First-principles data

- Mg4O5Zn [No. 12], neutral O-site vacancy (V_O) (next to 6 Mg), 30-atom simulation cell, with respect to the elemental phases: SevenNet-0 (machine-learned potential) E_form 7.4 eV
- MoSe4W [No. 164], Sb-on-Mo substitution (Sb_Mo), dopant: Sb, 16.7%: PBE+D3(BJ) (remark: doubtful) M_tot per cell 0.360 Bohr magnetons, maximum site-projected spin moment 0.132 Bohr magnetons
- Ti2PtZn [P4mm], (110) surface, 9.1 Å film: MACE-MPA-0 (machine-learned potential) specific surface energy 1.4 J/m^2
- Si3Sn (11-20) surface [No. 160], 8.1 Å thick hydrogen-passivated film: GGA-PBEsol conduction band minimum below the vacuum level 3.6 eV
- SSeW [No. 160], atomically thin sheet, 2L: DFT-LDA (remark: doubtful) conduction band minimum below the vacuum level 4.8 eV
- AlAu (010) surface [No. 11], film thickness 5.2 Å: GGA-PBEsol N(E) within ~0.4 eV of E_F 0.320 states/eV per atom
- L12 InLa3 (111) surface, film thickness 5.9 Å: GGA-PBEsol calculated electronic band gap 0.0 eV; vs experiment: bulk InLa3 (Pm-3m): band gap 0 eV (a metal, no gap)
- In (indium metal) [No. 194], (0001) face, film thickness 19.0 Å: DFT-LDA N(E) within ~0.2 eV of E_F 0.481 states/eV per atom
- Ge2SeTe [P21/m]: r²SCAN+rVV10 volume 26 Å³/atom
- CN2Ti2V (11-20) surface [No. 156], film thickness 8.9 Å: DFT-LDA (remark: doubtful: it includes the strain energy of another functional's geometry) specific surface energy 3.3 J/m^2
- diamond-cubic Ge [Fd-3m]: GGA-PBEsol a-axis lattice constant 5.676 angstrom; vs experiment: a = 5.65 Å (single crystal, 300 K)
- theta-Al2O3 [C2/m], (110) surface, 8.6 Å film: GGA-PBEsol (remark: doubtful: it includes the strain energy of another functional's geometry) specific surface energy 2.3 J/m^2; vs experiment: Al2O3 (phase not stated): mean surface energy 0.905 J/m² (face)
- Li2SrPbN2 [Fmmm]: DFT-LDA N(E) within ~0.4 eV of E_F 0.158 states/eV per atom
- V2RhCoGe2 [Pmn21], (100) surface, 7.4 Å film: r2SCAN meta-GGA specific surface energy 2.0 J/m^2
- Ge2N4Si [No. 9], neutral H interstitial (H_i), 28-atom simulation cell, with respect to the elemental phases: PET-MAD-S 1.6 (machine-learned potential) E_form 0.3 eV
- AsGa2P (11-20) surface [No. 156], film thickness 7.8 Å: revPBE VBM depth below vacuum 5.2 eV
- Ti2N (dititanium nitride) [No. 70]: GGA-PBEsol N(E) within ~0.4 eV of E_F 0.464 states/eV per atom
- Hf2S6Sn, neutral Hf-site vacancy (V_Hf) in a sheet, 27-atom simulation cell, with respect to the elemental phases: GGA-PBEsol E_form 7.0 eV
- ReS4V [No. 187], Sb-on-S substitution (Sb_S) (next to 3 Re), dopant: Sb, 6.25%: GGA-PBE N(E) within ~0.4 eV of E_F 0.584 states/eV per atom
- Cu3Si, (100) film, about 7 Å thick, with Ag for the outermost Cu: DFT-LDA N(E) within ~0.2 eV of E_F 0.337 states/eV per atom
- AsGa2InP2 (010) surface [No. 8], film thickness 4.0 Å: SevenNet-l3i5 (machine-learned potential) specific surface energy 0.5 J/m^2
- fcc copper (001) surface, film thickness 10.7 Å: GGA-PBEsol average nearest-neighbour interatomic distance 2.503 angstrom, distance between the top and bottom atomic planes of the slab 8.835 angstrom, shortest interatomic distance 2.491 angstrom
- CoP2PtW2 [No. 31]: MACE-MPA-0 (machine-learned potential) lowest ω_opt(Γ) (< 0 if imaginary) 36.13 cm^-1
- NaCl-type sodium bromide: GGA-PBE enthalpy of formation -1.7 eV per atom; vs experiment: formation enthalpy -361 kJ/mol (cubic, 298 K)